Calculated properties

Compound & Space group & Case & Functional & Remark & Result \\
\hline
α-quartz SiO2 & P3221 & N on O's site, charge 0, spin 1/2, about C1 symmetry, nucleus: O with 2 Si at 1.61 to 1.62 Å, 2.67 Å from the atom with the most spin & DD-PBE0 on HSE06 geometries & - & ¹⁷O hyperfine coupling (A_xx + A_yy + A_zz)/3 -2.75 MHz; axial component of the ¹⁷O hyperfine tensor, (A∥ − A_iso)/2 -3.16 MHz; eQV_zz/h at the ¹⁷O nucleus -5.29 MHz; site spin magnetisation (Voronoi-cell integration) 0.015 electrons \\
orthorhombic HfO2 & Pca21, No. 29 & oxygen vacancy defect, charge +1, spin 1/2, on the O site with 3 Hf at a mean 2.10 Å, about C1 symmetry, nucleus: O with 4 Hf at 2.09 to 2.34 Å, 4.49 Å from the atom with the most spin & PBEsol on HSE06 geometries & the electron may be partly the host's own & ¹⁷O hyperfine coupling (A_xx + A_yy + A_zz)/3 -11.4 MHz; axial component of the ¹⁷O hyperfine tensor, (A∥ − A_iso)/2 -3.77 MHz; site spin magnetisation (Voronoi-cell integration) 0.062 electrons \\